Simulation summary

At the MACE-MPA-0 (machine-learned potential) level, TiTaSiGe in Pmmm shows an enthalpy of formation of -0.32 eV per atom.
At the DFT (PBE) level, Lu5Cr2In2Al2 in Pbam shows an enthalpy of formation of -0.14 eV per atom.